DFT results

compound	system	theory	remark	result
amorphous In-Ga-Zn oxide (In:Ga:Zn = 5:1:3)	O atom (bonded to 3 In; 3.23 Å from the defect) at an O vacancy holding one H (charge +1; as H on metal; the missing O was bonded to 4 In; nearest metals In at 2.0 Å, In at 2.0 Å, In at 2.3 Å, In at 3.6 Å and In at 3.6 Å)	r²SCAN	such values missed their lab check; a learned potential made the glass	¹⁷O C_Q 5.10 MHz; EFG tensor asymmetry 0.51
amorphous indium zinc oxide with an atomic In:Zn ratio of 2:1	O atom (neighbours In at 2.01 Å (which has 5 O), In at 2.08 Å (5 O), In at 2.13 Å (6 O); 3.47 Å from the defect) at an O vacancy holding one H (charge +1; as H on metal; the missing O was bonded to 2 In and 1 Zn; nearest metals Zn at 1.8 Å, In at 2.1 Å, In at 2.6 Å, In at 3.7 Å and Zn at 3.8 Å)	LAK on r2SCAN geometries	such values missed their lab check; a learned potential made the glass; includes a lasting rearrangement of the glass	¹⁷O C_Q 4.47 MHz; EFG tensor asymmetry 0.84
amorphous indium gallium zinc oxide with an atomic ratio of In:Ga:Zn = 3:2:1	O atom (bonded to 1 In and 2 Ga; 2.98 Å from the defect) at an O vacancy (charge +2; the missing O was bonded to 1 In, 1 Ga and 1 Zn; nearest metals Ga at 2.1 Å, Zn at 2.1 Å, In at 2.2 Å, Ga at 3.1 Å and Ga at 3.3 Å)	LAK on r2SCAN geometries	such values missed their lab check; a learned potential made the glass	¹⁷O C_Q 4.11 MHz
amorphous indium gallium zinc oxide with an atomic ratio of In:Ga:Zn = 1:3:6	O atom (bonded to 3 Zn; 3.21 Å from the defect) at an O vacancy holding two H (charge 0; as two H on metals; the missing O was bonded to 2 Ga and 1 Zn; nearest metals Ga at 1.8 Å, Ga at 1.9 Å, Zn at 2.5 Å, Ga at 2.6 Å and Zn at 3.2 Å)	LAK on r2SCAN geometries	such values missed their lab check; a learned potential made the glass	¹⁷O C_Q 3.93 MHz
amorphous gallium zinc oxide with an atomic Ga:Zn ratio of 1:5	O atom (bonded to 1 Ga and 3 Zn; 3.56 Å from the defect) at interstitial H (charge +1; as a hydroxyl; nearest metals Zn at 2.3 Å, Zn at 2.3 Å, Zn at 2.4 Å, Zn at 2.6 Å and Zn at 2.9 Å)	LAK on r2SCAN geometries	such values missed their lab check; a learned potential made the glass	¹⁷O C_Q -1.54 MHz
amorphous In2O3 (a-In2O3)	O atom (bonded to 4 In; 2.62 Å from the defect) at an O vacancy holding one H (charge +1; as H on metal; the missing O was bonded to 4 In; nearest metals In at 2.2 Å, In at 2.3 Å, In at 2.3 Å, In at 2.6 Å and In at 3.9 Å)	HSE06 on r2SCAN geometries	such values missed their lab check; a learned potential made the glass	¹⁷O C_Q -2.68 MHz
amorphous indium gallium zinc oxide with an atomic ratio of In:Ga:Zn = 1:4:1	O atom (bonded to 1 In, 1 Ga and 2 Zn; 3.48 Å from the defect) at interstitial H (charge -1; as a hydroxyl; nearest metals Ga at 2.3 Å, Zn at 2.6 Å, Ga at 2.6 Å, In at 2.8 Å and Zn at 2.9 Å)	r²SCAN	such values missed their lab check; a learned potential made the glass; metals trap two of the electrons, and in HSE06 such forms are almost never as stable as charge +1; includes a lasting rearrangement of the glass	¹⁷O C_Q 1.98 MHz; EFG tensor asymmetry 0.80
amorphous indium gallium zinc oxide with an atomic ratio of In:Ga:Zn = 2:1:1	O atom (bonded to 2 In and 1 Ga; 3.51 Å from the defect) at an O vacancy holding two H (charge 0; as two H on metals; the missing O was bonded to 3 In; nearest metals In at 1.9 Å, In at 2.1 Å, In at 2.3 Å, In at 3.1 Å and Ga at 3.4 Å)	HSE06 on r2SCAN geometries	such values missed their lab check; a learned potential made the glass	¹⁷O C_Q 5.89 MHz
amorphous gallium zinc oxide with an atomic Ga:Zn ratio of 1:1	O atom (bonded to 2 Ga and 1 Zn; 2.98 Å from the defect) at an O vacancy holding two H (charge +2; as one H on metal and a hydroxyl; the missing O was bonded to 2 Ga and 1 Zn; nearest metals Ga at 1.9 Å, Ga at 1.9 Å, Ga at 3.5 Å, Zn at 3.8 Å and Ga at 3.8 Å)	r²SCAN	such values missed their lab check; a learned potential made the glass; includes a lasting rearrangement of the glass	¹⁷O C_Q 4.35 MHz; EFG tensor asymmetry 0.81
amorphous indium gallium zinc oxide with an atomic ratio of In:Ga:Zn = 2:3:1	O atom (bonded to 3 Ga; 3.46 Å from the defect) at interstitial H (charge -1; as a hydroxyl; nearest metals Ga at 2.3 Å, Ga at 2.4 Å, In at 2.7 Å, In at 2.8 Å and In at 3.0 Å)	LAK on r2SCAN geometries	such values missed their lab check; a learned potential made the glass; metals trap two of the electrons, and in HSE06 such forms are almost never as stable as charge +1; includes a lasting rearrangement of the glass	¹⁷O C_Q 5.24 MHz
amorphous indium zinc oxide with an atomic In:Zn ratio of 1:1	O atom (bonded to 3 In and 1 Zn; 3.23 Å from the defect) at an O vacancy with one H 4.2 Å away (charge +1; as H on metal; the missing O was bonded to 3 In and 1 Zn; the metals nearest to the vacant site are In at 2.0 Å, In at 2.3 Å, In at 2.5 Å, Zn at 2.6 Å and Zn at 2.6 Å)	HSE06 on r2SCAN geometries	such values missed their lab check; a learned potential made the glass	¹⁷O C_Q 2.23 MHz
amorphous indium zinc oxide with an atomic In:Zn ratio of 5:1	O atom (bonded to 3 In; to 4 In without the defect; 2.94 Å from the defect) at an O vacancy (charge +2; the missing O was bonded to 2 In and 1 Zn; nearest metals Zn at 2.3 Å, In at 2.5 Å, In at 2.9 Å, Zn at 3.2 Å and In at 3.2 Å)	r²SCAN	such values missed their lab check; a learned potential made the glass	¹⁷O C_Q 4.32 MHz; EFG tensor asymmetry 0.54
amorphous gallium zinc oxide with an atomic Ga:Zn ratio of 5:1	O atom (bonded to 2 Ga and 1 Zn; 2.72 Å from the defect) at interstitial H (charge -1; as a hydroxyl; nearest metals Ga at 2.4 Å, Ga at 2.5 Å, Ga at 2.6 Å, Ga at 3.1 Å and Ga at 3.2 Å)	LAK on r2SCAN geometries	such values missed their lab check; a learned potential made the glass; metals trap two of the electrons; includes a lasting rearrangement of the glass	¹⁷O C_Q -5.03 MHz
amorphous indium gallium oxide with an atomic In:Ga ratio of 1:2	O atom (bonded to 3 In; 3.46 Å from the defect) at an O vacancy (charge 0; the missing O was bonded to 3 Ga; nearest metals Ga at 1.5 Å, In at 2.2 Å, Ga at 2.8 Å, Ga at 2.9 Å and Ga at 3.4 Å)	r²SCAN	such values missed their lab check; a learned potential made the glass	¹⁷O C_Q 5.50 MHz; EFG tensor asymmetry 0.86
amorphous InGaZnO4 (cooled at 3 K/ps)	O atom (bonded to 2 In, 1 Ga and 1 Zn; to 1 In, 1 Ga and 1 Zn without the defect; 3.91 Å from the defect) at an O vacancy holding one H (charge -1; as H on metal; the missing O was bonded to 2 In and 1 Zn; nearest metals In at 1.8 Å, In at 1.9 Å, Zn at 2.2 Å, Ga at 3.3 Å and Zn at 3.5 Å)	HSE06 on r2SCAN geometries	such values missed their lab check; a learned potential made the glass; it may ionize in a larger cell; metals trap two of the electrons, and in HSE06 such forms are almost never as stable as charge +1	¹⁷O C_Q 2.72 MHz
amorphous indium gallium oxide with an atomic In:Ga ratio of 2:1	O atom (bonded to 2 In and 1 Ga at 1.84 to 2.15 Å), quenched structure 3, no defects	HSE06 on r2SCAN geometries	such values missed their lab check; a learned potential made the glass	¹⁷O C_Q 4.03 MHz